Formula & Symmetry & Method & net spin moment [μB per atom] \\
\hline
CsCoFeF7 & P4mm, tetragonal & r2SCAN+U & 0.00 \\